crystal & case & functional & remark & TS energy relative to separated reactants [eV] & energy barrier with respect to the adsorbed state [eV] \\
\hline
bare Ru(0001) & reaction [C2H3O2]* + RuCpEt(CO)2 → [C2H3O2]Ru(C5H5)Et(CO)* + CO (RuCpEt(CO)2 = dicarbonyl(cyclopentadienyl)(ethyl)ruthenium) at a full inhibitor layer of acetic acid (bound by AcOH → C2H3O2* + ½ H2; 7.6 per nm²), 1.57 nm² cell & optB88-vdW//r2SCAN+rVV10 & not checked against measurements; a higher saddle may lie on the way; an unconfirmed saddle & 2.43 & 3.03 \\